DFT results

When a (100) film of VCo4Ga3 (about 8 Å thick ({110} on the underlying cubic axes), with Ir for the outermost Co) is calculated with LDA, the work function φ is 4.83 eV. When the (10-11) face of Hf3N4Sc2 [No. 164] (t_film = 8.1 Å) is calculated with r2SCAN, the work function φ is 3.36 eV.